DFT results

With DFT-HSE06, we obtain for a Ni-for-Hf substitution (Ni_Hf) in zircon-type HfSiO₄ (charge -2, spin 1, about C2v symmetry, nucleus: Si with 4 O at 1.61 to 1.64 Å, 3.71 Å from the atom with the most spin, mean of 2 alike) a N↑ − N↓ in the atom's Voronoi cell of 0.001 electrons and a p contribution to the site's PAW-sphere spin magnetisation of 0.001 electrons.
Calculations on Si on C's site next to Ti on Si's site in 4H-SiC [P63mc] (4H polytype, charge +3, spin 1/2, on the quasi-cubic site of C and the quasi-cubic site of Si, about Cs symmetry, nucleus: Si with 3 C at 1.87 to 1.91 Å, 2.65 Å from the atom with the most spin, mean of 2 alike) with DFT-HSE06 (remark: the ground state is unsure) yield a N↑ − N↓ in the atom's Voronoi cell of 0.103 electrons, a site-projected net spin of s character (PAW sphere) of 0.005 electrons, a p contribution to the site's PAW-sphere spin magnetisation of 0.036 electrons and an atomic d spin population ρd (PAW sphere) of 0.006 electrons.